{"formula": "alpha-alumina", "case": "Zr–F complex (Zr_{Al}–F_{O}), most favourable atomic arrangement for each defect charge", "xc": "HSE06", "remark": "the supercell may bias an open shell's anisotropy; not checked against measurements", "lowest of the three principal elastic dipole components, charge -1, Fermi level pinned to the VBM (positive = lattice dilation) [eV]": 14.5, "intermediate principal value of the elastic dipole tensor (positive = expansive) for charge state -1, Fermi level at the VBM [eV]": 26.4, "largest eigenvalue of the defect force-dipole tensor at charge -1, with the Fermi level at the valence band edge (positive when the defect expands the lattice) [eV]": 38.1}
{"formula": "reactant complex (RC) of the protolysis Hf(NH₂)₂Cl₂(g) + NH₃(g) → Hf(NH₂)₃Cl(g) + HCl(g)", "case": "spin multiplicity 1", "xc": "ωB97X-D3(BJ)", "hydrogen–chlorine distance for the bond that the reaction forms [Å]": 3.14, "H-Cl MBO (bond formed on reaction)": 0.00}
{"formula": "germanium (Ge)", "case": "substitutional Al atom (Al_{Ge}), at the measured lattice, charge -1, Td symmetry, local vibrational mode: the only one, 3-fold degenerate", "xc": "HSE06", "harmonic mode frequency ω (64-site supercell, Brillouin zone sampled at one point) [cm⁻¹]": 386}
{"formula": "gaseous La(NH2)(OEt)2", "case": "name: amidodiethoxolanthanum", "xc": "ωB97M-V//ωB97X-D3(BJ)", "remark": "not checked against measurements", "vertical ionization potential [eV]": 8.39, "adiabatic ionisation potential (AIP) [eV]": 7.48, "VEA [eV]": 0.18, "AEA [eV]": 0.28, "anion vertical detachment energy [eV]": 0.41}
{"formula": "α-cristobalite SiO2(101) with 4.9 single silanols per nm²", "case": "band of the antisymmetric Si-O stretch of O bonded to two Si (one mode per cell) at the reacting site after the step O-H* + SiH3(NiPr2) → O-SiH3* + HNiPr2, 1.6 nm² cell", "xc": "rev-vdW-DF2", "remark": "not checked against measurements; another conformer than in r2SCAN+rVV10; the product may have lower forms", "per-cell infrared absorption intensity for light polarized normal to the surface [km/mol]": 220}
{"formula": "Si(100)-(2×1) with two Cl atoms per dimer, one at each end", "case": "C atom (in C4H11O3P; bonded to 2 H and 2 C; C-C 1.53 Å) of reacted BuPO3H2 (bonded to the surface, from which Cl came loose), at a coverage of 0.42/nm²", "xc": "r2SCAN on r2SCAN+rVV10 geometries", "remark": "other products may be lower", "Bader effective charge of carbon in the ground state [e]": 0.04, "final-state Bader charge of C, including the core-hole charge [e]": -1.03, "change in adsorbate Bader electron population from the ground state to the core-hole state (overestimates electron transfer)": 0.10}
{"formula": "AlCl adsorbed on the Rh (100) facet", "xc": "optB88-vdW//rev-vdW-DF2", "remark": "the same calculation in rev-vdW-DF2 missed its lab check on binding energies", "Gibbs adsorption energy within the harmonic approximation at 200 °C and 10 Pa [eV]": -2.54, "Gibbs adsorption energy within the harmonic approximation at 300 °C and 10 Pa [eV]": -2.30, "Gibbs adsorption energy within the harmonic approximation at 400 °C and 10 Pa [eV]": -2.07}
{"formula": "Si₂Cl₆ on unpassivated GaN(101̄0)", "case": "coverage 1.01 per nm², reacted: split into Si2Cl4 (on Ga and N) and 2 × Cl (on Ga), 2 Si-Cl bonds opened", "xc": "rev-vdW-DF2//r2SCAN+rVV10", "remark": "not checked against measurements; other products may be lower", "reactive adsorption energy from the gas (negative if exothermic) [eV]": -4.65}
{"formula": "AsH₃ adsorbed on the clean β-Si₃N₄(0001) surface", "case": "coverage 0.67 per nm², reacted: split into AsH (on N and Si), H (on Si) and H (on N), 2 As-H bonds opened", "xc": "rev-vdW-DF2//r2SCAN+rVV10", "remark": "not checked against measurements; the surface is metastable, as it has a lower form; other products may be lower", "reactive adsorption energy from the gas (negative if exothermic) [eV]": -3.45}
{"formula": "freestanding (011)-oriented ZrO₂ thin film 12 cation layers thick, cut from the ferroelectric orthorhombic Pca2_1 phase", "case": "polar axis: c, adsorbates: none", "xc": "r2SCAN+rVV10", "remark": "not checked against measurements; it may have no barrier to the lower form; only metastable", "interlayer spacing between cation layers 1 and 2 (numbered from the positively polarized surface) [Å]": 1.685, "interlayer spacing between cation layers 2 and 3 (numbered from the positively polarized surface) [Å]": 1.983, "interlayer spacing between cation layers 3 and 4 (numbered from the positively polarized surface) [Å]": 1.526, "interlayer spacing between cation layers 4 and 5 (numbered from the positively polarized surface) [Å]": 1.938, "interlayer spacing between cation layers 5 and 6 (numbered from the positively polarized surface) [Å]": 1.754, "interlayer spacing between cation layers 6 and 7 (numbered from the positively polarized surface) [Å]": 1.846}
{"formula": "aqueous cleavage of the Si-Si bond of SiH-Si at a corner of a ten-atom cage cut from silicon and capped with H, as on a (111) face (a cluster model of silicon) by water (helped by H3PO4)", "case": "3 additional explicit water molecules, 1 M etchant, associative mechanism", "xc": "ωB97M-V/C-PCM//B3LYP-D4", "remark": "this method missed its lab check; the change with temperature is unreliable", "base-10 logarithm of the per-bond Eyring rate in s⁻¹ at 80 °C and an etchant concentration of 1 mol L⁻¹": -13.7, "base-10 logarithm of the per-bond Eyring rate in s⁻¹ at 160 °C and an etchant concentration of 1 mol L⁻¹": -10.5}
{"formula": "PtAl", "sg": "P213", "case": "free-standing 1.22 nm thick (100) film, 10 atomic layers, both faces Al/Pt-terminated and cut 0.92 Å above the next Al/Pt layer, with 4.2 H atoms/nm² adsorbed in an ordered layer on the top face", "xc": "PBEsol on rescaled r2SCAN geometries", "DOS(EF) normalised by the number of atoms in the conductor [states/(eV atom)]": 0.233}
{"formula": "zincblende SiGe", "sg": "F4̄3m", "case": "substitutional Mn impurity at the Si site (Mn_{Si}), an ordered alloy, charge +1, spin 1, about Td symmetry, nucleus: Si with 4 Ge at 2.39 to 2.41 Å, 3.94 Å from the atom with the most spin, mean of 12 alike", "xc": "PBEsol on HSE06 geometries", "remark": "may be spin-contaminated", "spin density integrated over the atom's Voronoi cell [electrons]": -0.012}
{"formula": "reaction MoO2(acac)2* + O* → MoO2(acac)* + CH3C(O)2CHC(CH3)O* on Mo(321)", "case": "acac: acetylacetonate", "xc": "harmonic transition-state theory on optB88-vdW//rev-vdW-DF2", "remark": "the same calculation in rev-vdW-DF2 missed its lab check on barriers; a lower path, on which other bonds change too, may exist; the barrier may be far too high, as the path may not begin at the reactant's lowest pose; only an estimate, as no saddle converged", "200 °C forward rate constant per site at unit coverages, log10(k/s⁻¹)": -11.5, "300 °C forward rate constant per site at unit coverages, log10(k/s⁻¹)": -7.3, "400 °C forward rate constant per site at unit coverages, log10(k/s⁻¹)": -4.4, "log10(k_rev/s⁻¹) at 300 °C, per site at unit coverages": -10.2}
{"formula": "wet-etch step in which H₃PO₄ in water breaks the Si-O bond of the SiO₂ cluster model Si(OSiH₃)₂(OCH₃)-OSiH₃", "case": "3 additional explicit water molecules, 1 M etchant, associative mechanism", "xc": "r2SCAN-D4/SMD//B3LYP-D4", "remark": "this method missed its lab check", "free energy of the pre-reaction complex with respect to the isolated reactants at 25 °C [kJ mol⁻¹]": 20.7, "Gibbs free energy of the first transition state (Si-O bond formation) relative to the separated reactants at 25 °C [kJ mol⁻¹]": 53.6, "ΔG(INT1, adduct) at 25 °C relative to separated reactants [kJ mol⁻¹]": 45.7, "relative Gibbs energy of TS2 (hydrogen transfer, 25 °C, separated reactants as zero) [kJ mol⁻¹]": 66.5, "Gibbs free energy of the second intermediate (adduct) relative to the separated reactants at 25 °C [kJ mol⁻¹]": 68.8, "Gibbs free energy of the third intermediate (adduct) relative to the separated reactants at 25 °C [kJ mol⁻¹]": 72.6}
{"formula": "θ-TaN(0001) capped by a complete NH layer in place of the next N plane", "case": "reaction N-Ta(NtBu)(NEt2)2* + H → N-Ta(NtBu)(NEt2)* + HNEt2 (ligand's removal by a hydrogen atom; following N-H* + Ta(NtBu)(NEt2)3 → N-Ta(NtBu)(NEt2)2* + HNEt2; the grafted Ta is bonded to one N of the surface), surface cell area 0.89 nm²", "xc": "transition-state theory on rev-vdW-DF2//r2SCAN+rVV10", "remark": "not checked against measurements; its electronic state is in doubt", "log10 of the surface reaction rate constant in s⁻¹, starting from the adsorbed state, at 100 °C": 1.6, "log10 of the surface reaction rate constant in s⁻¹, starting from the adsorbed state, at 200 °C": 4.1, "log10 of the surface reaction rate constant in s⁻¹, starting from the adsorbed state, at 300 °C": 5.7, "log10 of the surface reaction rate constant in s⁻¹, starting from the adsorbed state, at 400 °C": 6.9}
{"formula": "HfZrO4", "sg": "Pc", "case": "F on O's site next to Ti on Hf's site, polar orthorhombic phase, Hf and Zr in alternate (001) planes, charge +2, spin 1/2, on the O site with 1 Hf and 2 Zr at a mean 2.11 Å, about C1 symmetry, nucleus: Hf with 7 O at 2.11 to 2.22 Å, 2.16 Å from the atom with the most spin", "xc": "PBEsol on HSE06 geometries", "remark": "hardly checked against measurements for such a metal; the isotropic part lacks core polarization", "isotropic component of the ¹⁷⁷Hf hyperfine tensor [MHz]": -12.6, "¹⁷⁷Hf dipolar HFC A_dip (A∥ = A_iso + 2A_dip) [MHz]": -0.34}
{"formula": "cubic BAs", "sg": "F-43m", "case": "Sc on B's site, charge 0, atom: As with 4 B at 2.07 to 2.11 Å and 1 Sc at 3.10 Å, 3.1 Å from the defect", "xc": "HSE06 ΔSCF on r2SCAN geometries", "remark": "such values missed their lab check; one k-point can split like atoms by about 0.3 eV", "As 3d core-level shift relative to the perfect crystal [eV]": 0.30}
{"formula": "gas-phase protolysis Co(acac)2 + HN(CH3)2 → Co(N(CH3)2)(acac) + Hacac", "case": "Hacac: acetylacetone (enol), acac: acetylacetonate", "xc": "collision-limit rate theory on ωB97M-V//ωB97X-D3(BJ)", "remark": "this method missed its lab check on rates; no saddle was found, and the real rate may be far lower", "base-10 logarithm of an upper limit to the limiting high-pressure rate constant k∞ in cm³ molecule⁻¹ s⁻¹ at 100 °C": -29.8, "base-10 logarithm of an upper limit to the limiting high-pressure rate constant k∞ in cm³ molecule⁻¹ s⁻¹ at 200 °C": -25.1, "base-10 logarithm of an upper limit to the limiting high-pressure rate constant k∞ in cm³ molecule⁻¹ s⁻¹ at 300 °C": -22.1, "base-10 logarithm of an upper limit to the limiting high-pressure rate constant k∞ in cm³ molecule⁻¹ s⁻¹ at 400 °C": -19.9}
{"formula": "Ta-O bond breaking by H2O in the water-solvated TaO(OH)₂-OTaO(OH)₂ cluster model of Ta₂O₅", "case": "no extra explicit H2O, [etchant] = 1 M, hydrolytic pathway", "xc": "ωB97M-V/SMD//B3LYP-D4", "remark": "this method missed its lab check; the metal has fewer neighbors than in many solids, so may react far more easily than its film; the metal may hold too few waters; ωB97M-V's barriers on metals are below measured ones; forms with a further bridge, which can be much lower, were left out", "gas-phase electronic component of the free-energy barrier at 25 °C [kJ mol⁻¹]": 29.5, "continuum solvation contribution to the Gibbs energy of activation at 25 °C [kJ mol⁻¹]": 17.6, "ZPE part of the Gibbs barrier (25 °C) [kJ mol⁻¹]": -1.8, "thermal enthalpy component of the free energy barrier at 25 °C [kJ mol⁻¹]": -2.7, "−TΔS‡ at 25 °C [kJ mol⁻¹]": 4.7}
{"formula": "freestanding (011)-oriented HfO₂ thin film 8 cation layers thick, cut from the ferroelectric orthorhombic Pca2_1 phase", "case": "polar axis ∥ c, biaxial strain ε = -1.5%, 1 × (OH⁻ on the +P face, H⁺ on the −P face) added per 36 Å² surface cell", "xc": "LDA on r2SCAN+rVV10 geometries", "remark": "not checked against measurements; the bare film is only metastable", "E(products) − E(reactants) per pair of charges put on the faces when the bare slab takes up H₂O [eV]": -4.059}
{"formula": "amorphous In-Ga-Zn oxide (In:Ga:Zn = 2:1:3)", "case": "O atom (neighbours Ga at 1.86 Å (which has 4 O), Zn at 2.10 Å (4 O), Zn at 2.19 Å (4 O), In at 2.19 Å (5 O); 2.37 Å from the defect) at an O vacancy (charge 0; the missing O was bonded to 2 In, 1 Ga and 1 Zn; nearest metals In at 1.9 Å, In at 2.2 Å, Ga at 2.4 Å, Zn at 3.0 Å and Zn at 3.4 Å)", "xc": "LAK with a full core hole on r2SCAN geometries", "remark": "such values missed their lab check; a learned potential made the glass; includes a lasting rearrangement of the glass", "O K-edge onset energy relative to that of the same atom in the defect-free cell [eV]": -0.62, "centre-of-gravity shift of the O K-edge absorption spectrum with respect to the same atom in the defect-free cell [eV]": -0.32}
{"formula": "As segregated at the Σ7 (213̄0)[0001] symmetric tilt grain boundary in hcp Ru", "case": "replacing the least crowded ruthenium atom, one solute atom for every 0.61 nm²", "xc": "r2SCAN", "remark": "this method missed its lab check", "energy of the segregated solute minus that of the solute on a substitutional site in bulk Ru [eV]": -0.88}
{"formula": "a 4-atom Au cluster on bare RuAl(110)", "case": "unreacted with the surface", "xc": "PBEsol", "remark": "the same calculation in r2SCAN+rVV10 missed its lab check; a larger cell may hold a lower, longer shape", "energy difference between heaped or upright and flat-lying structures (former minus latter) [eV]": 0.75}